First-principles data

r2SCAN meta-GGA predicts that La₃Zn₄Ge₄ [Immm] has a volume of 21.3 Å³/atom.
r2SCAN meta-GGA predicts that CsPa₂F₁₁ [Ibam] has a nearest neighbours (Pa–F) of 2.07 Å and a nearest neighbours (Cs–F) of 3.04 Å.
r2SCAN meta-GGA gives Yb₂P₂O₇ [C2/m] a nearest neighbours (P–O) of 1.52 Å and a nearest neighbours (Yb–O) of 2.34 Å.
r2SCAN meta-GGA gives NaTlN [C2/m] an absorption of a small sphere in water (400 to 700 nm) of 19 μm²/μm³ and an absorption of a small sphere in water (700 to 1350 nm) of 5.5 μm²/μm³.
r2SCAN meta-GGA predicts that V₅Ru₂Ir [I4/mmm] has a colour CIELAB (L*) of 83, a colour CIELAB (a*) of -1, a colour CIELAB (b*) of 0.00 and a colour CIELAB (C*) of 1.
r2SCAN meta-GGA gives Er2Pt [Pnma] an interband ε2 (3 eV) of 8.1 and an interband ε2 (5 eV) of 8.8.
r2SCAN meta-GGA gives HfTiPdCu [P4mm] a field gradient Vzz (Cu) of -2.15 ×10²¹ V/m², a field gradient's asymmetry (Cu) of 0.00, a quadrupole coupling size (Cu) of 11.5 MHz and a highest NQR line (Cu) of 5.73 MHz.
HSE06 hybrid DFT gives Sr₁₀Al₂ClF₂₅ [Fd-3m] a calculated least direct gap of 8.31 eV and a calculated band gap with spin-orbit coupling of 8.27 eV.